Simulation summary

| compound | symmetry | case | theory | remark | calculated bandgap [eV] |
|---|---|---|---|---|---|
| AuZr₂Ge₂ | P4/mbm, tetragonal | - | HISS | - | 0.0 |
| In₄Ag₂PdBa(101̄0) slab | R3̄m, rhombohedral | slab thickness = 6.7 Å | HSEsol | - | 0.0 |
| HgRbBr₃(001) slab | C2/m, monoclinic | slab thickness = 15.3 Å | LDA | - | 2.5 |
| In₂Cu₂Sb(100) slab | C2/m, monoclinic | slab thickness = 12.9 Å | LDA | - | 0.0 |
| HgCd₂S₃(010) slab | Cmc2₁, orthorhombic | slab thickness = 7.2 Å | r2SCAN | - | 1.7 |
| SnIn₂SrO₆ | R3̄, rhombohedral | - | HSE06 | - | 3.9 |
| Sc₅SbSe₅ | - | slab model of the (100) surface, thickness: approx. 12 Å, indexing: ordered cell, substitution: Bi for outermost Sc | HSE06 | - | 0.6 |
| WSnCdO₆ | P4₂nm, tetragonal | - | r2SCAN+rVV10 | - | 2.5 |
| InZnRhSr | R3m, rhombohedral | - | HSE06 | - | 0.0 |
| CaSb(101̄0) slab | P6₃/mmc, hexagonal | slab thickness = 16.4 Å | HISS | doubtful: the gap is so narrow that the bands may be crossed or inverted | 0.1 |
| NbZr₄N₄(100) slab | I4/m, tetragonal | slab thickness = 10.6 Å | r2SCAN | - | 0.0 |
| Cu₂Ni₈Co₂W₃Mo | I4/mmm, tetragonal | - | PBEsol+DMFT | - | 0.0 |
| Bi₂Si₂O₇(110) slab | C2/m, monoclinic | slab thickness = 16.7 Å | HSE06 | - | 3.6 |
| AuSrP(001) slab | P2₁3, cubic | slab thickness = 6.5 Å | PBEsol | doubtful: the gap is so narrow that the bands may be crossed or inverted | 0.0 |
| Cu₂Na₂RbCsP₂ | Pm, monoclinic | - | DD-RSH-CAM | - | 1.8 |
| BiCa₄AsO | Cmcm, orthorhombic | - | DD-r2SCANH | - | 1.9 |
| SnGeB₄O₆F₄ | Cm, monoclinic | - | r2SCAN+rVV10 | - | 5.2 |
| Ag₂HPS₄ | P1, triclinic | - | optB88-vdW | - | 1.8 |
| PbSnPd₆Mg₄ | C2/m, monoclinic | - | HSE06 | - | 0.0 |
| Ru₂O₅ | C2/m, monoclinic | - | r2SCAN+SOC | - | 0.0 |
| AuAgCs₆O₂ | P6̄m2, hexagonal | - | HSE06 | - | 2.3 |
| In₂TeSe | P3̄m1, trigonal | - | rev-vdW-DF2 | doubtful: the gap is so narrow that the bands may be crossed or inverted | 0.0 |
| Ge₈SeS₃Te₄ | - | free-standing 2D crystal | HSE06 | - | 1.0 |
| Pt₅Ru(101) slab | P4/mmm, tetragonal | slab thickness = 8.0 Å | PBEsol | - | 0.0 |
| W₅Ta₄(101̄0) slab | P3̄m1, trigonal | slab thickness = 3.9 Å | HSE06 | - | 0.0 |
| In3BAs2Sb2 | Cm | - | HSE06 | - | 0.3 |
| Ge₃Te₄ | R3̄m, rhombohedral | free-standing 2D crystal, 1L | rVV10 | - | 0.0 |
| TlOsOCl₄ | C2/m, monoclinic | free-standing 2D crystal, 1L | HSE06 | - | 0.0 |
| Ru2PtNiAl4 | P4/mmm | (110) surface, 4.3 Å film | HSE06 | - | 0.0 |
| WRuO₅ | Pmma, orthorhombic | - | HSE06 | - | 0.0 |
| GaCdPd₆ | P6̄m2, hexagonal | - | optB86b-vdW | - | 0.0 |
| AuTiHfN(001) slab | Cmcm, orthorhombic | slab thickness = 4.3 Å | TM | - | 0.0 |